DFT results

BEEF-vdW predicts that the Zr-Rh-Pd-Au compound ZrRhPdAu (space group Pmmm) (remark: without LO-TO splitting) has a highest optical phonon frequency at Γ of 184 cm^-1. PBEsol predicts that InCuSb2 (indium copper antimonide) (space group Cmmm) (remark: without LO-TO splitting) has a highest optical phonon frequency at Γ of 221 cm^-1. rVV10 predicts that alpha-MgCl2 (space group R-3m) (+1.8% shear strain between [1-100] and [11-20]) (remark: without LO-TO splitting) has a highest optical phonon frequency at Γ of 334 cm^-1. HSE06 predicts that WO3 (tungsten oxide) (space group P21/c) (+2.4% shear strain between [001] and [010]) (remark: without LO-TO splitting) has a highest optical phonon frequency at Γ of 1110 cm^-1.